1. gaseous CO2, name: carbon dioxide: G0W0@ωB97X-D3(BJ)//ωB97X-D3(BJ) (remark: not checked against measurements) binding energy of occupied level 5 counted down from the HOMO, degenerate levels counted once 34.3 eV, binding energy of occupied level 6 counted down from the HOMO, degenerate levels counted once 35.9 eV